{"formula": "Mg6Sn5Bi", "sg": "C2/m", "case": "Sn_i^×, 24-atom cell", "xc": "r2SCAN+rVV10", "density of electronic states g(E) within roughly 0.4 eV on either side of the Fermi level [states/eV per atom]": 0.369}
{"formula": "Pd4Ni2Pt3", "sg": "Fmm2", "xc": "HSE", "remark": "doubtful", "formation energy from the elements [eV/atom]": -0.21}